Relaxed structures from a DFT study of interstitial O at the perfect screw dislocation in GaAs (F-43m)

They can include metastable forms and reference structures, such as a clean host or a free molecule. Learned potentials proposed many of the starting structures, and made any amorphous part.

The defect in the dipole's cell (As288Ga288O, charge -2), relaxed in r2SCAN:
577
Lattice="21.2493 -19.6576 2.0034 20.655 19.6576 -2.0062 0 0 16.0337" pbc="T T T"
Ga 30.112 10.274 -0.957
As 13.842 9.327 -0.763
Ga 13.828 6.867 -0.698
As 27.782 9.482 -0.746
As 25.468 6.191 -0.567
Ga 16.153 10.168 -0.608
Ga 23.126 10.264 -0.567
As 16.154 12.624 -0.571
Ga 25.441 13.574 -0.58
As 18.506 6.111 -0.52
Ga 20.814 6.958 -0.497
As 20.813 9.415 -0.535
As 23.123 12.719 -0.503
Ga 18.462 13.469 -0.476
As 18.44 15.922 -0.328
Ga 20.74 16.777 -0.292
Ga 40.702 0.385 0.033
As 20.658 19.227 -0.033
Ga 5.849 0.459 0.129
As 25.719 -3.655 0.382
Ga 14.09 -2.93 0.379
As 5.704 2.905 0.384
Ga 35.951 3.575 0.447
Ga 28.045 -2.83 0.473
Ga 32.907 0.468 0.587
Ga 8.043 3.635 0.6
As 33.562 2.856 0.722
As 8.019 6.121 0.728
As 30.406 -6.957 0.824
Ga 11.813 -6.199 0.786
As 11.814 -3.786 0.771
Ga 31.291 6.978 0.92
Ga 10.337 6.913 1.035
As 10.339 9.382 0.965
As 31.292 9.431 0.994
As 9.469 -6.934 1.143
Ga 32.709 -6.141 1.173
As 28.946 6.255 1.218
Ga 12.666 10.166 1.188
As 32.677 -3.644 1.259
As 12.689 2.717 1.294
Ga 28.931 3.829 1.277
Ga 26.612 10.284 1.301
O 31.047 0.374 1.419
As 15.005 6.058 1.351
Ga 24.295 6.997 1.446
As 17.322 9.36 1.412
As 24.294 9.45 1.422
As 26.613 12.736 1.379
Ga 14.978 13.458 1.409
Ga 35.006 -2.907 1.543
Ga 14.984 3.586 1.488
As 21.987 6.149 1.516
Ga 17.316 6.9 1.458
Ga 19.633 10.207 1.468
As 19.627 12.662 1.521
Ga 21.937 13.511 1.523
As 4.776 -3.627 1.604
Ga 7.096 -2.733 1.565
As 26.651 2.924 1.569
As 19.701 2.84 1.661
Ga 22 3.694 1.652
As 21.905 15.962 1.682
As 10.562 -0.682 1.861
As 34.779 -0.459 1.939
Ga 12.783 0.256 1.878
Ga 19.779 0.391 1.948
Ga 26.631 0.474 1.921
As 17.489 -0.463 1.994
As 24.369 -0.393 1.98
Ga 2.292 0.424 2
Ga 37.153 0.389 1.975
As 7.017 -0.305 2.137
As 19.998 -16.82 2.299
Ga 22.308 -15.969 2.31
As 22.211 -3.694 2.279
Ga 17.564 -2.91 2.268
Ga 24.511 -2.837 2.317
As 22.284 -13.512 2.445
As 19.929 -6.995 2.438
Ga 22.238 -6.149 2.44
As 15.267 -3.751 2.394
As 37.148 2.818 2.406
Ga 4.549 3.71 2.405
Ga 17.612 -12.758 2.495
Ga 24.601 -12.678 2.515
As 17.618 -10.296 2.545
As 24.598 -10.215 2.543
Ga 19.934 -9.453 2.491
Ga 15.281 -6.197 2.54
As 15.288 -13.603 2.601
As 26.919 -6.912 2.598
As 29.282 -3.64 2.614
Ga 26.913 -9.373 2.672
As 9.179 2.965 2.74
Ga 12.969 -9.453 2.765
As 12.967 -7.01 2.776
Ga 29.253 -6.116 2.777
Ga 10.646 -2.853 2.849
Ga 32.468 3.753 2.806
As 32.469 6.187 2.887
Ga 30.199 0.669 3.148
As 11.523 6.092 3.113
Ga 30.113 10.256 3.059
As 33.918 -7.034 3.174
Ga 8.282 -6.087 3.218
Ga 11.517 3.618 3.189
As 13.833 9.367 3.244
Ga 9.17 0.579 3.299
As 30.129 3.068 3.251
Ga 13.837 6.901 3.31
Ga 27.78 7.015 3.278
As 27.784 9.466 3.277
As 8.312 -3.641 3.426
Ga 31.58 -2.929 3.365
As 25.465 6.192 3.446
Ga 16.15 10.182 3.393
Ga 23.118 10.249 3.442
As 16.143 12.642 3.427
Ga 25.424 13.548 3.419
As 36.209 -3.738 3.536
As 18.497 6.096 3.486
Ga 20.806 6.947 3.509
As 20.805 9.403 3.471
As 23.11 12.702 3.503
Ga 18.454 13.479 3.527
As 16.202 2.784 3.556
Ga 18.508 3.638 3.629
Ga 25.478 3.742 3.565
Ga 38.515 -2.905 3.685
Ga 3.555 -2.838 3.653
As 23.181 2.885 3.674
As 18.424 15.936 3.675
Ga 20.728 16.785 3.715
As 38.412 -0.451 3.922
As 27.979 -0.329 3.851
Ga 16.251 0.341 3.949
As 13.938 -0.508 4.014
As 3.383 -0.399 3.996
As 20.963 -0.428 3.978
Ga 23.238 0.436 3.956
Ga 40.721 0.393 3.987
As 20.612 19.234 3.982
Ga 5.662 0.422 4.074
Ga 33.949 0.371 4.144
As 23.485 -16.782 4.287
Ga 18.818 -16.008 4.33
As 18.748 -3.731 4.284
Ga 21.043 -2.876 4.253
Ga 18.769 -6.182 4.437
As 25.706 -3.637 4.383
Ga 14.09 -2.935 4.401
Ga 28.011 -2.778 4.446
As 5.711 2.896 4.402
As 18.796 -13.551 4.476
As 25.766 -13.488 4.524
Ga 21.113 -12.707 4.455
As 21.109 -10.249 4.495
Ga 23.425 -9.407 4.528
As 16.462 -7.022 4.527
As 23.421 -6.946 4.467
As 31.746 -0.616 4.481
Ga 35.974 3.639 4.481
Ga 16.466 -9.471 4.567
Ga 25.736 -6.101 4.554
Ga 14.154 -12.74 4.656
Ga 28.086 -12.676 4.686
As 14.151 -10.293 4.721
As 28.08 -10.217 4.695
As 33.666 2.799 4.672
Ga 8.005 3.823 4.674
As 30.42 -6.985 4.843
Ga 11.783 -6.191 4.821
As 11.792 -3.748 4.798
As 7.985 6.249 4.752
Ga 30.409 -9.444 4.92
Ga 10.336 6.936 5.05
Ga 31.278 6.981 4.952
As 10.342 9.398 4.979
As 31.289 9.427 5.016
As 9.454 -6.951 5.158
Ga 32.774 -6.319 5.186
As 28.961 6.178 5.247
Ga 12.671 10.161 5.235
As 32.821 -3.902 5.277
As 12.703 2.718 5.335
Ga 26.605 10.295 5.306
Ga 28.942 3.718 5.358
As 15.007 6.057 5.356
As 17.322 9.362 5.411
As 24.292 9.45 5.432
As 26.603 12.744 5.386
Ga 14.991 13.43 5.439
Ga 7.054 -2.825 5.521
Ga 15.01 3.586 5.507
As 21.984 6.152 5.523
Ga 17.319 6.9 5.464
Ga 24.293 6.995 5.459
Ga 19.633 10.208 5.473
As 19.627 12.666 5.521
Ga 21.938 13.514 5.528
As 4.735 -3.66 5.604
Ga 35.09 -2.96 5.582
As 26.64 2.922 5.58
As 19.708 2.842 5.665
Ga 22.007 3.699 5.656
As 21.905 15.969 5.684
Ga 26.772 0.48 5.84
Ga 8.978 0.59 5.793
Ga 19.786 0.392 5.933
As 17.511 -0.473 5.953
As 35.167 -0.515 6.005
As 24.465 -0.382 5.962
Ga 2.252 0.431 6.037
Ga 37.402 0.375 6.028
As 6.783 -0.408 6.062
Ga 12.837 0.294 6.065
As 19.999 -16.816 6.298
Ga 22.308 -15.972 6.307
As 22.223 -3.687 6.292
Ga 17.578 -2.918 6.268
Ga 24.522 -2.825 6.332
As 22.285 -13.514 6.448
As 19.94 -6.988 6.449
Ga 22.25 -6.143 6.449
As 15.286 -3.772 6.389
As 37.194 2.809 6.404
Ga 4.53 3.723 6.387
Ga 17.636 -12.738 6.509
Ga 24.6 -12.673 6.519
As 24.592 -10.216 6.547
Ga 19.945 -9.444 6.502
Ga 15.292 -6.219 6.54
As 15.318 -13.563 6.625
As 17.631 -10.283 6.557
As 26.905 -6.933 6.596
As 29.236 -3.664 6.584
Ga 26.91 -9.392 6.666
As 9.146 2.905 6.692
Ga 12.977 -9.49 6.763
As 12.983 -7.051 6.761
Ga 29.227 -6.125 6.77
Ga 32.441 3.645 6.81
Ga 10.623 -3.013 6.873
As 32.462 6.11 6.877
As 31.677 -0.626 6.999
As 10.689 -0.58 7.083
As 11.505 6.087 7.12
Ga 30.11 10.259 7.073
Ga 8.276 -6.102 7.23
Ga 31.579 -3.06 7.176
Ga 11.479 3.618 7.189
As 33.925 -7.045 7.253
As 30.125 2.872 7.323
Ga 13.836 6.871 7.321
Ga 27.771 7.034 7.257
As 13.846 9.325 7.256
As 27.779 9.478 7.271
As 8.275 -3.649 7.426
Ga 16.159 10.159 7.405
Ga 23.123 10.263 7.45
As 16.161 12.611 7.442
Ga 25.432 13.567 7.433
As 18.509 6.115 7.496
As 25.468 6.183 7.451
Ga 20.816 6.961 7.519
As 20.81 9.417 7.481
As 23.115 12.718 7.513
Ga 18.466 13.464 7.539
As 36.23 -3.775 7.59
As 16.239 2.804 7.572
Ga 18.535 3.66 7.635
Ga 25.482 3.728 7.596
Ga 38.526 -2.917 7.715
Ga 3.553 -2.828 7.661
As 23.181 2.886 7.68
As 18.445 15.916 7.689
Ga 20.741 16.776 7.727
Ga 33.833 0.321 7.922
Ga 16.422 0.364 7.945
Ga 23.257 0.436 7.923
As 14.178 -0.516 8.003
As 38.471 -0.469 8.02
As 3.426 -0.385 8.005
As 20.969 -0.425 7.966
As 27.789 -0.398 7.953
Ga 40.744 0.393 8.047
As 20.647 19.223 8.004
Ga 5.72 0.47 8.119
As 23.467 -16.774 8.299
Ga 18.839 -15.995 8.345
As 18.746 -3.731 8.293
Ga 21.041 -2.874 8.258
Ga 29.983 0.566 8.322
Ga 18.768 -6.185 8.445
As 25.707 -3.661 8.395
Ga 14.133 -2.959 8.396
As 5.677 2.921 8.401
As 18.812 -13.543 8.488
As 25.76 -13.475 8.534
Ga 21.124 -12.704 8.464
As 21.114 -10.249 8.505
Ga 23.427 -9.41 8.539
As 16.46 -7.028 8.539
As 23.418 -6.954 8.479
Ga 28.021 -2.82 8.48
Ga 35.985 3.601 8.474
Ga 16.46 -9.48 8.579
Ga 25.731 -6.116 8.563
Ga 7.984 3.749 8.641
Ga 14.138 -12.752 8.676
Ga 28.064 -12.622 8.728
As 14.139 -10.298 8.744
As 28.074 -10.175 8.717
As 33.673 2.733 8.652
As 7.989 6.201 8.741
As 30.411 -6.955 8.843
Ga 11.824 -6.279 8.814
As 11.862 -3.864 8.761
Ga 30.412 -9.42 8.931
Ga 31.292 6.967 8.944
As 10.335 9.396 8.983
As 31.297 9.425 9.021
Ga 10.326 6.935 9.058
As 9.467 -6.95 9.164
Ga 32.728 -6.179 9.204
As 28.943 6.262 9.235
Ga 12.669 10.157 9.212
As 32.729 -3.704 9.296
As 12.729 2.779 9.318
Ga 28.957 3.839 9.3
Ga 26.616 10.303 9.314
As 15.019 6.081 9.373
As 17.327 9.37 9.432
As 24.3 9.46 9.437
As 26.622 12.759 9.391
Ga 14.991 13.425 9.43
Ga 15.033 3.619 9.513
As 21.993 6.156 9.531
Ga 17.331 6.913 9.478
Ga 24.301 7.004 9.46
Ga 19.637 10.213 9.487
As 19.628 12.667 9.542
Ga 21.938 13.514 9.544
As 4.742 -3.634 9.613
Ga 35.06 -2.942 9.591
Ga 7.052 -2.762 9.555
As 26.669 2.907 9.587
As 10.699 -0.562 9.673
As 19.717 2.846 9.676
Ga 22.012 3.699 9.666
As 21.902 15.964 9.706
Ga 12.95 0.355 9.885
Ga 26.621 0.437 9.912
As 17.548 -0.462 9.996
As 34.931 -0.502 9.951
As 24.354 -0.398 9.993
Ga 2.262 0.43 10.036
Ga 19.826 0.397 9.956
Ga 37.244 0.356 10.027
As 6.905 -0.327 10.071
As 20.005 -16.814 10.317
Ga 22.309 -15.962 10.327
As 22.21 -3.697 10.299
Ga 17.587 -2.912 10.281
Ga 24.507 -2.84 10.334
As 15.292 -3.765 10.411
As 37.168 2.799 10.427
Ga 4.528 3.719 10.424
As 22.286 -13.506 10.463
Ga 17.631 -12.751 10.518
Ga 24.598 -12.669 10.533
Ga 19.941 -9.452 10.511
As 19.934 -6.996 10.459
Ga 22.241 -6.151 10.458
As 15.314 -13.592 10.627
As 17.628 -10.293 10.567
As 24.596 -10.209 10.56
As 26.914 -6.908 10.613
Ga 15.296 -6.212 10.552
As 29.277 -3.635 10.613
Ga 26.908 -9.363 10.688
Ga 10.637 -2.883 10.692
As 9.171 3.058 10.699
Ga 12.975 -9.468 10.791
As 12.984 -7.025 10.806
Ga 29.246 -6.106 10.789
Ga 32.49 3.638 10.796
Ga 30.04 0.614 10.895
As 32.482 6.107 10.874
Ga 9.013 0.648 10.961
As 11.521 6.113 11.125
Ga 30.117 10.285 11.072
As 33.927 -7.054 11.205
Ga 8.298 -6.066 11.23
Ga 11.533 3.646 11.219
Ga 31.59 -2.952 11.341
As 30.131 3.018 11.257
Ga 13.841 6.911 11.334
Ga 27.774 7.043 11.281
As 13.835 9.373 11.27
As 27.786 9.493 11.289
As 8.32 -3.602 11.407
Ga 16.155 10.183 11.419
Ga 25.433 13.559 11.44
As 18.51 6.11 11.505
As 25.468 6.195 11.459
Ga 20.817 6.957 11.526
As 20.812 9.412 11.49
Ga 23.124 10.258 11.459
As 16.147 12.637 11.458
As 23.119 12.71 11.521
As 36.238 -3.792 11.564
As 16.232 2.809 11.576
Ga 18.533 3.654 11.645
Ga 25.48 3.739 11.565
Ga 18.456 13.482 11.553
Ga 38.525 -2.918 11.707
Ga 3.551 -2.836 11.681
As 23.182 2.889 11.691
As 18.423 15.935 11.709
Ga 20.727 16.784 11.745
As 27.936 -0.335 11.897
Ga 16.325 0.367 11.933
As 14.041 -0.494 11.963
As 38.443 -0.473 11.983
As 3.38 -0.398 12.013
As 20.967 -0.425 12.007
Ga 23.242 0.439 11.976
Ga 40.729 0.385 12.037
As 20.631 19.232 12.026
Ga 5.656 0.426 12.098
As 31.753 -0.578 12.17
Ga 34.025 0.312 12.153
As 23.468 -16.777 12.313
As 18.75 -3.729 12.308
Ga 21.046 -2.875 12.273
Ga 18.823 -16.011 12.358
As 25.703 -3.643 12.399
Ga 14.092 -2.93 12.389
As 5.713 2.9 12.403
As 18.804 -13.553 12.5
As 25.758 -13.481 12.545
Ga 21.117 -12.708 12.479
As 21.111 -10.25 12.517
As 16.463 -7.024 12.549
As 23.419 -6.948 12.488
Ga 18.77 -6.182 12.456
Ga 28.005 -2.776 12.451
Ga 35.982 3.63 12.503
Ga 16.464 -9.475 12.587
Ga 23.426 -9.408 12.55
Ga 25.732 -6.104 12.574
Ga 14.15 -12.754 12.676
Ga 28.068 -12.646 12.718
As 14.15 -10.302 12.747
As 28.072 -10.197 12.718
As 11.767 -3.646 12.746
As 33.689 2.757 12.689
Ga 8.01 3.821 12.694
Ga 11.781 -6.114 12.803
As 7.986 6.249 12.762
Ga 30.404 -9.434 12.94
As 30.413 -6.979 12.855
Ga 31.287 6.971 12.931
As 10.34 9.4 12.995
As 31.291 9.428 13.016
Ga 10.337 6.937 13.074
As 9.466 -6.913 13.176
Ga 32.764 -6.304 13.195
As 28.956 6.209 13.241
As 32.835 -3.895 13.262
As 12.731 2.741 13.314
Ga 28.927 3.761 13.307
Ga 12.664 10.176 13.255
Ga 26.613 10.315 13.324
As 15.019 6.074 13.373
As 17.328 9.372 13.436
As 24.3 9.458 13.448
As 26.621 12.766 13.406
Ga 9.096 0.47 13.456
Ga 15.019 3.607 13.518
As 21.989 6.156 13.541
Ga 17.328 6.913 13.484
Ga 24.297 7.002 13.471
Ga 19.64 10.216 13.493
As 19.634 12.671 13.544
Ga 14.981 13.447 13.461
Ga 21.947 13.52 13.55
As 4.755 -3.652 13.618
Ga 35.11 -2.906 13.551
Ga 7.072 -2.796 13.553
As 26.637 2.931 13.587
As 19.708 2.845 13.688
Ga 22.006 3.702 13.673
As 21.923 15.974 13.706
Ga 12.809 0.278 13.907
Ga 26.749 0.488 13.869
As 17.493 -0.461 13.983
As 6.872 -0.379 14.023
As 24.452 -0.381 13.997
Ga 37.246 0.28 14.026
Ga 19.774 0.394 13.957
As 35.006 -0.566 14.144
Ga 2.281 0.423 14.081
As 19.992 -16.823 14.331
Ga 22.299 -15.975 14.339
As 22.223 -3.684 14.315
Ga 17.559 -2.909 14.279
As 15.264 -3.753 14.405
Ga 24.526 -2.826 14.351
As 37.159 2.751 14.427
Ga 4.544 3.707 14.406
As 22.284 -13.518 14.474
Ga 17.634 -12.738 14.529
Ga 24.599 -12.679 14.547
Ga 19.943 -9.442 14.522
As 19.937 -6.986 14.471
Ga 22.248 -6.142 14.47
As 15.32 -13.569 14.642
As 17.63 -10.282 14.579
As 24.59 -10.221 14.571
As 26.899 -6.938 14.619
Ga 15.282 -6.2 14.551
As 29.222 -3.671 14.587
As 9.163 2.798 14.625
Ga 26.908 -9.396 14.699
As 31.612 -0.622 14.672
Ga 12.965 -9.45 14.767
As 12.962 -7 14.761
Ga 29.219 -6.13 14.786
Ga 32.449 3.671 14.789
Ga 10.656 -2.82 14.877
As 10.751 -0.408 14.899
As 32.46 6.131 14.875
Ga 31.557 -3.027 15.119
As 11.507 6.058 15.128
Ga 11.465 3.572 15.179
As 33.914 -7.027 15.267
Ga 8.291 -6.043 15.252
As 30.101 2.978 15.28
Ga 27.774 7.038 15.271
As 8.318 -3.589 15.45
As 36.202 -3.763 15.594
As 16.221 2.795 15.588
Ga 25.473 3.738 15.597
Ga 38.497 -2.916 15.744
Ga 3.58 -2.828 15.688
As 23.175 2.887 15.699
Ga 18.515 3.653 15.654
Ga 29.945 0.615 15.878
As 14.088 -0.5 15.99
As 38.412 -0.466 16.026
As 3.516 -0.384 16.024
As 20.948 -0.422 15.998
As 27.781 -0.395 16.01
Ga 16.342 0.346 15.97
Ga 23.242 0.437 15.954
As 23.476 -16.78 16.322
As 18.73 -3.722 16.31
Ga 21.03 -2.872 16.276
Ga 18.8 -16.021 16.371
As 18.798 -13.56 16.507
Ga 21.111 -12.713 16.485
As 21.109 -10.254 16.524
As 23.419 -6.954 16.498
Ga 18.757 -6.176 16.462
As 25.77 -13.489 16.556
Ga 16.453 -9.466 16.594
Ga 23.424 -9.413 16.559
As 16.446 -7.012 16.556
Ga 25.733 -6.114 16.584
Ga 14.136 -12.733 16.679
As 14.13 -10.274 16.748
As 28.08 -10.199 16.743
Ga 28.084 -12.656 16.76
Ga 30.413 -9.426 16.951
